| Crystal | Symmetry | System | Method | Binding energy of the lowest zero-momentum exciton [eV] | Energy of the lowest optically active exciton [eV] |
|---|---|---|---|---|---|
| monoclinic HfSnS4 | #15 | free-standing 2D crystal, 1 monolayer | HSE06+BSE | 0.788 | 1.439 |